Simulation summary

| crystal | symmetry | functional | bulk modulus [GPa] |
|---|---|---|---|
| cubic Cu2Be | #225 | r²SCAN | 157 |